Computed values

compound	space group	case	theory	remark	result
gas-phase abstraction Ta((CH3)3CN)(N(CH3)2)3 + OH → Ta(CH3C(CH2)(CH3)N)(N(CH3)2)3 + H2O	-	-	ωB97M-V//ωB97X-D3(BJ)	this method missed its lab check on activation energies	activation enthalpy at 298 K (from separated reactants, doublet path) -10.2 kJ/mol
hydrogen at an interstitial site near the junction of monoclinic-phase HfO2(001) and amorphous SiO2	-	0.2 Å from interface 2 in a-SiO2, bonded to 1 O for q = +2 and to 1 Hf + 1 Si for q = -1	HISS	one site in one model; shallow levels aren't counted	stable charge with the Fermi level at the VBM of monoclinic HfO2 2 e; stable charge with the Fermi level at the CBM of monoclinic HfO2 -1 e
gold interstitial in amorphous La2O3	-	defect charge +1, E_F at mid-gap, mean over cells (lowest-energy site in each)	DFT-r2SCAN	not checked against measurements; a learned potential made the glass; the glass settled further in some cells	solution energy (against bulk Au) 1.04 eV; solution energy (against a free Au atom) -2.39 eV
cyclo[CH(SiH3)CHCHCHCH]* on ZrSi2(021), Si termination, indexed with c < a < b	-	-	detailed balance with unit sticking on r²SCAN+rVV10//rev-vdW-DF2	the same calculation in rev-vdW-DF2 missed its lab check on binding energies	log10 of the desorption rate constant in s⁻¹ (200 °C) 2.1; log10 of the desorption rate constant in s⁻¹ (300 °C) 4.9; log10 of the desorption rate constant in s⁻¹ (400 °C) 6.8
bare rutile SnO2(110)	-	ordered monolayer of the carboxylic acid C19H38O2 (R-COOH → RCOO* + H*, R = octadecyl, H* on a surface anion), 4.66 molecules per nm², 2 per cell	rev-vdW-DF2	this kind of calculation missed its lab check; sensitive to the slab's thickness; such changes were mostly too negative; not every molecule is bonded to the surface; protons moved, so the layer isn't quite the equation's product	change in work function on coating (the step in the vacuum level, with no band bending) -2.09 eV
HfZrO4	Pc	Ag_Hf, total magnetic moment 1 μB for q = 0 and 0 μB for q = -1	DFT-r2SCAN	the host also self-traps holes; such energies were too low in their lab check	vertical photoionization energy (hole release from charge 0) 1.43 eV
RhSi	Pnma	V_Si–Ar complex, Ar coordinated by 6 Rh and 4 Si, vacancy formation energy included, Ar referenced to Ar gas and removed Si to elemental Si	RPBE on rescaled r²SCAN geometries	not checked against measurements	solution energy (without zero-point energy) 7.68 eV; solution energy (with zero-point energy from r2SCAN) 7.72 eV
amorphous SiO2 with 4.1 Si-CH3 per nm²	-	F atom (bonded to Si of the surface) of adsorbed atomic F, coverage 0.69 per nm²	HSE06 ΔSCF on r²SCAN+rVV10 geometries	its lab check passed, but had no case like this; one small patch, and a learned potential made the glass; at best metastable, as a reacted form is lower	core-level F 1s binding energy (from the vacuum level of the adsorbate-free surface, calibrated to one measured line) 690.69 eV